Calculated properties

| crystal | symmetry | system | experiment | theory | remark | result |
|---|---|---|---|---|---|---|
| monoclinic YSc3InN5 | Cm, no. 8 | - | - | PBE | - | conduction-band effective mass 0.39 m₀ |
| hexagonal Sr2TlAsI2 | P-6m2, no. 187 | (0001)-plane biaxial strain: +1.5% | - | PW91 | - | calculated E_g (direct) 0.700 eV |
| tetragonal BaTi3O6 | P4/mmm, no. 123 | - | - | PBEsol | doubtful | largest single-site spin moment (m_max) 0.986 μB |
| trigonal Mg3SSeTe | P3m1, no. 156 | - | - | SevenNet-0 (machine-learned potential) | without LO-TO splitting | highest-frequency Γ mode without LO–TO splitting 338 cm-1 |
| cubic Cs2NaAlF6 | Fm-3m, no. 225 | - | a = 8.628 Å (cubic elpasolite, high-pressure form) | r2SCAN | - | calculated density 4.511 g/cm^3; mean nearest-neighbour (NN) spacing 2.142 angstrom; unit cell dimension a 8.585 angstrom; average distance from the Cs site to its 12 nearest neighbors 3.051 angstrom |
| orthorhombic NiCdGa4Bi4 | C222, no. 21 | - | - | PBEsol | - | average volume per atom 23.9 A^3/atom |
| monoclinic AgHgAsTe3 | Cc, no. 9 | - | - | r2SCAN+D3(BJ) | - | average volume per atom 29.4 A^3/atom |
| monoclinic IrPd2Au3 | C2/m, no. 12 | (100)-plane biaxial strain: -1.6% | - | PBEsol | - | calculated band gap E_g 0.00 eV |